Calculated properties

SiC (space group #216), Mg on Si's site at the C core of the 30° Shockley partial, Burgers vector 1/6⟨112⟩, line along ⟨110⟩, glide plane (111), core structure: glide set, with its core atoms paired along the line, one defect per 12.3 Å of line by r2SCAN meta-GGA (remark: this method missed its lab check in Si) → binding energy to the dislocation (positive if they attract, Fermi level 0.49 eV above the valence band) 1.55 eV, binding energy to the dislocation (positive if they attract, Fermi level 1.72 eV above the valence band) 0.91 eV